DFT results

monoclinic HfO2 (space group P21/c), interstitial Hf, net spin 1 μB at charge +1 and 0 μB at charge 0, in a metastable form at charge +1 | HISS (remark: the host also self-traps holes; such values missed their lab check) | full width at half maximum of the emission band at 0 K for hole capture at charge 0: 0.45 eV
hexagonal La2O3 (space group P-3m1), vacancy of O, on the O site with 6 La neighbours at a mean 2.73 Å, net spin 1 μB at charge +1 and 0 μB at charge 0 | DD-r2SCAN (remark: the host also self-traps holes; such values missed their lab check) | full width at half maximum of the emission band at 0 K for hole capture at charge 0: 0.40 eV
α-Al2O3 (space group R-3c, no. 167), P_O, net spin 1 μB at charge +4 and 0 μB at charge +3 | HISS (remark: it has rearranged away from the named sites; an unsure charge correction; such values missed their lab check) | FWHM at 0 K of the luminescence from electron capture by a centre of charge +4: 0.71 eV | full width at half maximum of the emission band at 0 K for hole capture at charge +3: 0.72 eV
Ge-I, Au_Ge, net spin 0 μB at charge -1 and 1 μB at charge -2 | HSE06 (remark: the spin is unsure; such values missed their lab check) | full width at half maximum of the emission band at 0 K for hole capture at charge -2: 0.07 eV
beta-Si3N4, P_N, on the N site with 3 Si neighbours at a mean 1.74 Å, net spin 0 μB at charge 0 and 1 μB at charge -1 | DD-r2SCAN (remark: one charge is never the lowest (negative U); such values missed their lab check) | full width at half maximum of the emission band at 0 K for hole capture at charge -1: 0.81 eV
α-quartz SiO2, Si_i, net spin 1 μB at charge +3 and 0 μB at charge +2 | HSE06 (remark: one charge is never the lowest (negative U); an unsure charge correction; such values missed their lab check) | FWHM at 0 K of the luminescence from electron capture by a centre of charge +3: 0.67 eV
wurtzite ZnO (space group P63mc, no. 186), H_i–v_O pair, net spin 1 μB at charge +2 and 0 μB at charge +1, in a metastable form at charge +1 | DD-r2SCAN (remark: one charge is never the lowest (negative U); the pair isn't bound at some charges; such values missed their lab check) | FWHM at 0 K of the luminescence from electron capture by a centre of charge +2: 0.36 eV
wurtzite GaN (space group P63mc), Au on Ga's site, net spin 3 μB at charge +1 and 2 μB at charge 0 | HISS (remark: such values missed their lab check) | FWHM at 0 K of the luminescence from electron capture by a centre of charge +1: 0.31 eV | full width at half maximum of the emission band at 0 K for hole capture at charge 0: 0.33 eV